First-principles data

With HSE06-D3(BJ)//r2SCAN+rVV10, we obtain for the reaction C5H7O2* + H2 → Hacac + H* at a full inhibitor layer of acetylacetone (enol) (bound by Hacac + NH2* → C5H7O2* + NH3; 3.4 per nm²) on non-crystalline Si₃N₄ with 4.3 surface NH₂ and 4.3 surface NH per square nanometer (in-plane cell area 1.16 nm²) (remark: r2SCAN+rVV10 missed its lab check on layers' densities and losses; its edge-sharing tetrahedra may be unusually reactive; one patch of a glass that a learned potential made; the slab has a lower form) a reaction energy (from the separated reactants to the adsorbed products) of 0.08 eV, a reaction energy (from the separated reactants to the separated products) of 0.76 eV and a desorption energy of the gaseous product of 0.68 eV.